| formula | space group | system | method | ionisation energy [eV] |
|---|---|---|---|---|
| (11-20)-oriented AlGa4Sb5 surface | R3m, no. 160 | 8.8-Å-thick slab | DFT-PBE | 4.59 |